C2H5 adsorbed on hydroxylated α-cristobalite SiO2(101) with 4.9 single Si–OH groups per nm², associative (non-dissociative) adsorption at 0.61 nm⁻² by r²SCAN+rVV10 -> shortest non-bonded adsorbate C to surface H distance 2.09 Å, maximum change in C–H bond length upon adsorption 0.003 Å, largest adsorption-induced change in C-C bond length 0.001 Å